With DD-PBE0 on HSE06 geometries, we obtain for substitutional Cl on the O site paired with substitutional N on the O site in α-Al2O3 (charge +1, spin 1/2, about C1 symmetry, nucleus: O with 4 Al at 1.86 to 1.98 Å, 2.71 Å from the atom with the most spin) an isotropic ¹⁷O HFCC of -3.38 MHz, an anisotropic ¹⁷O hyperfine coupling constant b (A∥ = a + 2b) of -2.63 MHz, an eQV_zz/h at the ¹⁷O nucleus of 2.38 MHz and a N↑ − N↓ in the atom's Voronoi cell of 0.013 electrons. With harmonic transition-state theory on rev-vdW-DF2, we obtain for the reaction Ru(C6H6)(chd)* → Ru(cyclo[CCHCHCHCHCH])(chd)* + H* on Ru(0001) precovered with 7.5 CO per nm² (1.59 nm² cell, chd: 1,3-cyclohexadiene) (remark: this method missed its lab check on clean surfaces' barriers) a log10(k_1/s⁻¹), forward step, T = 200 °C of 3.7, a log10(k_1/s⁻¹), forward step, T = 300 °C of 5.4 and a log10(k_1/s⁻¹), forward step, T = 400 °C of 6.7. With HSE06 on r2SCAN geometries, we obtain for an O atom (bonded to 1 In and 2 Ga; to 1 In and 3 Ga without the defect; 2.04 Å from the defect) at interstitial H (charge -1; as a hydroxyl; nearest metals Ga at 2.4 Å, Ga at 2.6 Å, Ga at 2.7 Å, Ga at 2.7 Å and Ga at 2.8 Å) in amorphous In-Ga oxide (In:Ga = 1:5) (remark: such values missed their lab check; a learned potential made the glass; metals trap two of the electrons, and in HSE06 such forms are almost never as stable as charge +1) a ¹⁷O C_Q of 4.03 MHz. With PBE0-D3(BJ)/SMD//B3LYP-D4, we obtain for the aqueous cleavage of the Si-O bond of Si-OH at a corner of the cube Si8O12, whose other corners bear H (a cluster model of SiO2) by H3PO4 (3 further explicit waters, etchant at 1 mol/L, an alternative to the lowest path found, associative path) (remark: this method missed its lab check) a maximum Gibbs energy rise from the reactants or any minimum to a later transition state at 25 °C of 76.1 kJ mol⁻¹. Calculations on SiH2Br2(ads) → SiH2Br(ads) + Br(ads) on C54-TiSi2(131) (Si/Ti termination, a < b < c) with harmonic transition-state theory on r2SCAN+rVV10//rev-vdW-DF2 (remark: the same calculation in rev-vdW-DF2 missed its lab check on barriers; it probably has a faster way to split) yield a log₁₀(k_−1/s⁻¹), reverse step, per site with θ = 1 for each reacting adsorbate, T = 300 °C of 1.9 and a log10 of the reactive uptake coefficient per gas-surface collision at T = 300 °C of 0.0. With rev-vdW-DF2, we obtain for C6H8 (1,3-cyclohexadiene) adsorbed on Mo(110) precovered by 1.8 CH2CHCHCH2 per nm² (1.12 nm² cell, chd: 1,3-cyclohexadiene) (remark: this method missed its lab check on clean surfaces; the layer has a lower arrangement that the search missed) an E_ad (negative = bound) of -2.40 eV and a change in E_ads with respect to the pristine surface (positive = less strongly bound) of 0.27 eV. Calculations on Cp2Ru on the clean TiC(100) surface (coverage 0.82 per nm², intact) with vdW-DF2 (remark: the same calculation in r2SCAN+rVV10 missed its lab check) yield an energy of adsorption, negative when adsorption is favorable of -0.46 eV. With HSE06 hybrid DFT, we obtain for a Si-on-C antisite defect paired with a F interstitial defect in 4H-SiC (P63mc, hexagonal) (on the quasi-cubic site of C, net spin 1 μB at charge +2 and 0 μB at charge +1, in a metastable form at charge +2) (remark: one charge is never the lowest (negative U); such values missed their lab check) a Franck–Condon relaxation energy in charge state +2 after a vertical transition from charge state +1 of 0.36 eV, a Huang–Rhys factor in charge state +2, starting from the geometry of charge state +1 of 8.0, an effective phonon energy at charge +2, +2/+1 configuration coordinate of 37 meV, a Franck–Condon relaxation energy in charge state +1 after a vertical transition from charge state +2 of 0.41 eV, a Huang–Rhys factor in charge state +1, starting from the geometry of charge state +2 of 8.7 and an effective phonon energy at charge +1, +2/+1 configuration coordinate of 41 meV. With r2SCAN+rVV10, we obtain for interstitial Co in monoclinic As2Se3 (P21/c) a nearest-neighbour Co–Se distance, charge state +1 of 2.50 Å, a nearest-neighbour Co–Se distance, charge state 0 of 2.29 Å, a nearest-neighbour Co–As distance, charge state -1 of 2.25 Å and a nearest-neighbour Co–As distance, charge state -2 of 2.31 Å. With HSE06 hybrid DFT, we obtain for a B interstitial defect in zircon (ZrSiO4) (in the lowest form on its migration path) (remark: a rival form or path lies close; not checked against measurements) a defect relaxation volume in charge state -1 at E_F = E_VBM of 14.3 Å³ and a relaxation volume for q = -1, E_F at the CBM of 9.9 Å³. Calculations on substitutional Au paired with substitutional Ga in Si (charge +1, spin 1/2, about Cs symmetry, nucleus: Si with 3 Si at 2.33 to 2.37 Å and 1 Au at 2.44 Å, 4.09 Å from the atom with the most spin, mean of 2 alike) with PBEsol on HSE06 geometries yield a N↑ − N↓ in the atom's Voronoi cell of 0.058 electrons. With PBEsol on HSE06 geometries, we obtain for substitutional Fe on the Ga site paired with substitutional Si on the Ga site in β-Ga2O3 (charge +1, spin 5/2, on the Ga site with 4 O at a mean 1.84 Å and the Ga site with 6 O at a mean 2.00 Å, about Cs symmetry, nucleus: Fe with 6 O at 1.95 to 2.12 Å, part of the defect and with the most spin) (remark: transition-metal guests' couplings missed their lab check; the orbital term is left out, and may be large) a ⁵⁷Fe Fermi contact coupling of -16.4 MHz and an axial component T of the ⁵⁷Fe hyperfine tensor (A∥ = a_iso + 2T) of -0.01 MHz.